Crystal & Symmetry & Case & Method & Remark & Result \\
\hline
Ga3AlN3Sb & Cm & +2.4% biaxial strain in the (001) plane & r²SCAN & - & unit cell dimension a 7.233 angstrom; lattice constant b 7.156 angstrom; c 5.785 angstrom; volumetric mass density 5.625 g cm⁻³; average nearest-neighbor distance 2.037 angstrom; distance from antimony to the closest atom in its first coordination shell 2.476 angstrom \\
Mo3 Ta1 W2 & P4mm & - & HSE & - & density of states within about 0.2 eV of the Fermi energy 0.366 states/eV per atom; isotropic shear modulus μ (Hill approximation) 136.2 GPa; isotropic Young's modulus in the Voigt–Reuss–Hill (VRH) scheme 353.3 GPa; C$_{11}$ 526.3 GPa; C$_{12}$ 177.2 GPa; C$_{13}$ 173.8 GPa \\
Ba2SrLa3N3O3 & Cm & - & r2SCAN+D3(BJ) & - & average ε$_∞$ 5.749; mean long-wavelength refractive index 2.398 \\
Ga2 In1 Mn2 & Cmmm & - & r²SCAN & not the ground state; doubtful & lowest zone-centre optic mode frequency (negative when imaginary) 64.77 1/cm \\
Al2CO & I-42d & - & GGA-PBEsol & - & bulk modulus B 159 GPa \\
La2 Mg1 O6 Zr1 & R3 & - & SevenNet-l3i5 (machine-learned potential) & without LO-TO splitting & highest optical phonon frequency at Γ 657 1/cm \\
Au2 Ga1 Mn1 & Fm-3m & +1.2% [110] uniaxial strain & r2SCAN+rVV10 & - & volume 16.2 Å3/atom \\
Ti$_3$AlN$_2$ MAX phase & - & - & r2SCAN+D3(BJ) & - & volume 11.7 Å3/atom \\